Computed values

At the OFR2 level, a neutral zinc antisite on the nickel site in NiZnAs (space group P4/nmm) (24-atom supercell, referenced to the pure elements) (remark: doubtful: it includes the strain energy of another functional's geometry) shows a formation energy of 0.92 eV.

At the MACE-MPA-0+D3(BJ) (machine-learned potential) level, a neutral potassium antisite on the rubidium site (site 1 of 3) in Rb₃KAg₂P₂ (space group Pm) (32-atom supercell, referenced to the pure elements) shows a formation energy of -0.09 eV.